[HSE06+D3(BJ)] Si1 Ta1 Te1 (P4/nmm): calculated E_gap = 0.00 eV
[HSE12s] Mo2 Ti3(0001) (R-3m), 18.3 Å thick: calculated E_gap = 0.00 eV
[HSE] Cu2CdSnS4 (Fmm2): calculated E_gap = 1.23 eV; vs observed: Cu2CdSnS4 (stannite, I-42m): band gap = 1.29 eV (direct)
[TM] Au1 In2 Pd1(110) (Fm-3m), 7.0 Å thick: calculated E_gap = 0.00 eV
[TM] Co1 Hf2 Ni6, (001) thin film, around 12 Å in thickness, indices relative to the ordered structure's axes: calculated E_gap = 0.00 eV
[GGA-PBEsol] Bi1 La1 Y1(100) (P4/nmm), 11.5 Å thick: calculated E_gap = 0.00 eV
[HSEsol] Pt2Ni3 (I4/mmm), (110) surface, 3.8 Å film: calculated E_gap = 0.00 eV
[rVV10] Mg1 Mn2 O8 (P-3m1), nanosheet, 3 layers thick: calculated E_gap = 1.59 eV
[HSE] I6 Rb2 Re1(111) (Fm-3m), 19.4 Å thick (remark: not the ground state): calculated E_gap = 2.14 eV
[HISS+SOC] Hf1 S1 Se1 (Cm), nanosheet, 1 ML: calculated E_gap = 1.76 eV
[PBE0] Al1 As3 Ga1 In3 P2 (Pm): calculated E_gap = 1.65 eV
[GGA-PBEsol] Si1 W1 Zr1 (Pnma): calculated E_gap = 0.00 eV
[HSE] gadolinium disulfide(001) (P21/c), 3.9 Å thick: calculated E_gap = 3.40 eV
[HSEsol+SOC] Al1 Ga4 P3 Sb2 (Cm): calculated E_gap = 1.09 eV
[BLYP] Ag1 B1 Pd1 Pt1(11-20) (R3m), 9.2 Å thick: calculated E_gap = 0.00 eV
[PBEsol+DMFT] Ni1 Pd2 (C2/m): calculated E_gap = 0.00 eV
[N12-SX] BaCuSF, (100) film, about 8 Å thick, with Br for the outermost F: calculated E_gap = 2.60 eV
[GGA-PBEsol] Hg1 Se2 Te3 Zn4(11-20) (R3m), 6.3 Å thick: calculated E_gap = 1.51 eV
[GGA-PBEsol] Ba1 Co4 P4 Y1(101) (P4/mmm), 7.0 Å thick: calculated E_gap = 0.00 eV
[HSE] Ta3TiC4 (R-3m), (11-20) surface, 4.7 Å film: calculated E_gap = 0.00 eV
[GGA-PBEsol] La2Rh2Zn, (001) film, about 12 Å thick (on the ordered crystal's own axes), with Cu for the outermost Rh: calculated E_gap = 0.00 eV
[HSE] B1 Fe1 Ta1(10-10) (P-62m), 10.2 Å thick: calculated E_gap = 0.00 eV
[HSE] Al3 As1 Bi1 Ga1 P2 (Cm): calculated E_gap = 0.79 eV
[MS-PBEl] Ge2 Ta1 V1 Zr2 (Immm): calculated E_gap = 0.00 eV